Simulation summary

When the (110) surface of IrPtGe4 in I41/amd (8.4 Å film) is calculated with HSE06 (remark: doubtful), the density of states within about 0.2 eV of the Fermi level is 0.346 states/eV per atom. We ran HSE06 on intermetallic Ru$_2$NiAl$_2$ in No. 107 and found that its density of states within about 0.2 eV of the Fermi level is 0.643 states/eV per atom. When intermetallic La$_3$RhPt$_2$In$_3$(10$\bar{1}$0) in No. 189 (13.3 Å thin film) is calculated with PBEsol, the density of states within about 0.2 eV of the Fermi level is 0.699 states/eV per atom. We ran rev-vdW-DF2 on ordered Ge$_{2.5}$Si$_{1.5}$C in No. 44 and found that its density of states within about 0.2 eV of the Fermi level is 0.102 states/eV per atom.